{"compound": "BaAg2SnS3Se", "space_group": "P1, #1", "system": "P dopant on a Se site, 1 out of 4", "method": "SevenNet-0 (machine-learned potential)", "substitution energy E_sub [eV]": 1.2}
{"compound": "AgCuAl3", "space_group": "I4mm, #107", "method": "SCAN", "remark": "doubtful", "mean density of states in a window of roughly ±0.4 eV centred on EF [states/eV per atom]": 0.321}
{"compound": "CrMnRuSb", "space_group": "F-43m, #216", "system": "(110)-oriented surface, t_film = 8.6 Å", "method": "DFT-r2SCAN", "mean density of states in a window of roughly ±0.2 eV centred on EF [states/eV per atom]": 0.387, "electron spin polarization in an energy window around EF [%]": 84.76, "maximum spin magnetic moment on a single atom [μ_B]": 3.957}
{"compound": "ordered Ge0.75Si0.25", "space_group": "P21/m, #11", "method": "sX-LDA", "calculated minimum direct band gap [eV]": 0.213}